{"formula": "Al8Ir2Ti", "sg": "Immm", "case": "substitutional Ru impurity at the Ir site, 1 in every 6 substituted", "xc": "hybrid DFT (HSE06)", "electronic density of states near the Fermi level (within about 0.4 eV) [states/eV per atom]": 0.256}